First-principles data

According to PBE+D3, ordered In0.625Al0.375N (space group Cm) has a calculated widest gap near the Fermi level of 0.801 eV and a calculated gap between filled and empty levels of 0.801 eV.

According to HSE06@PBE, GeN4Si2 (space group Cc) has a calculated widest gap near the Fermi level of 4.967 eV and a calculated gap between filled and empty levels of 4.967 eV.

According to r2SCAN, In_Ge (site 3 of 3) in ordered Ge1.5Si1.5N4 (space group Pm) (1-in-6 replacement) has a calculated widest gap near the Fermi level of 3.457 eV and a calculated gap between filled and empty levels of 0.000 eV.

According to HSE06@PBE, selenium dioxide (SeO2) (space group Pmc21) has a calculated widest gap near the Fermi level of 4.995 eV and a calculated gap between filled and empty levels of 4.995 eV.